1. Y<sub>3</sub>C, (11-20) slab, around 7 Å in thickness: HSE06 hybrid DFT work function 2.77 eV
2. LiZrPtGa (F-43m), (110) surface, 6.7 Å film: DFT (PBEsol) work function 3.39 eV